Computed values

PBEsol predicts that ordered Sn$_{0.4}$Ge$_{0.3}$Si$_{0.3}$ (Imm2) has an electronic DOS in a window of about ±0.4 eV centered on the Fermi energy of 0.104 states/eV per atom.
mBEEF gives the point defect K$_{\mathrm{La}}$ in rhombohedral LaAlO$_{3}$ (substituted fraction x = 1/8) (remark: doubtful: it includes the strain energy of another functional's geometry) a substitutional energy of 8.8 eV.
r2SCAN predicts that the point defect V$_{\mathrm{S}}^{0}$ (next to 1 Mo and 2 Zr) in a sheet of ZrWMoS$_{6}$ (27-site supercell, all Δμ = 0 relative to the elemental phases) has a defect formation energy of 2.6 eV.
r2SCAN predicts that CuRhF$_{6}$ (R$\bar{3}$) has a maximum site-projected spin moment of 0.934 μB.
G0W0+BSE gives a sheet of ordered SnS$_{0.5}$Se$_{1.5}$ (Cm) (number of layers: 1) a binding energy of the first direct exciton of 0.665 eV.
r2SCAN gives Ga substituting for Mg (10-fold site) in Mg4AuSn (R-3m) (1 in 16) an electronic DOS in a window of about ±0.4 eV centered on the Fermi energy of 0.354 states/eV per atom.
r2SCAN predicts that AlB2-type TaB$_{2}$ (11$\bar{2}$0) (d$_{slab}$ = 4.6 Å) has an electronic DOS in a window of about ±0.2 eV centered on the Fermi energy of 0.331 states/eV per atom.
PBEsol gives the point defect As$_{\mathrm{Pb}}$ in Yb$_{2}$Au$_{2}$Pb (P4/mbm) (substituted fraction x = 1/6) (remark: doubtful) a substitutional energy of -0.2 eV.
MACE-MPA-0 (machine-learned potential) predicts that IrAlO$_{4}$ (P2$_{1}$/c) has an incompressibility of 192 GPa.
PBEsol gives Y$_{3}$IrCuNiAl$_{3}$ (P$\bar{6}$) a ΔE$_{f}$ of -0.6 eV/atom.
r2SCAN predicts that LaAu$_{7}$Zn$_{5}$ (C2) has an electronic DOS in a window of about ±0.4 eV centered on the Fermi energy of 0.334 states/eV per atom.
r2SCAN gives the (110) surface of Y2RuNi (Fm-3m) (7.1 Å film) (remark: doubtful) an electronic DOS in a window of about ±0.2 eV centered on the Fermi energy of 0.658 states/eV per atom.
LDA gives GaSn$_{7}$Si$_{6}$Ge$_{10}$ (P1) (closely spaced impurity pair) (remark: doubtful) an electronic DOS in a window of about ±0.4 eV centered on the Fermi energy of 0.129 states/eV per atom.
N12 gives the (010) surface of VMo3 (Immm) (6.5 Å film) (remark: doubtful) an electronic DOS in a window of about ±0.2 eV centered on the Fermi energy of 1.251 states/eV per atom.
r2SCAN predicts that the point defect Pd$_{\mathrm{Ru}}$ (next to 1 Ag, 7 Al, 2 Co and 4 Ru) in Ru$_{3}$CoAgAl$_{5}$ (Cm) (substituted fraction x = 1/9) has an electronic DOS in a window of about ±0.4 eV centered on the Fermi energy of 0.395 states/eV per atom, a spin polarization P close to the Fermi level of -17.32 %, a total spin moment per cell of 7.165 μB and a maximum site-projected spin moment of 2.037 μB.
r2SCAN gives ordered HgS$_{0.25}$Se$_{0.5}$Te$_{0.25}$ (Pmm2) an a-axis lattice constant of 4.391 Å, a unit-cell edge length b of 8.792 Å and a c of 6.210 Å.